* ScCdInC2 in P-4m2: PBE formation energy per atom 0.7 eV/atom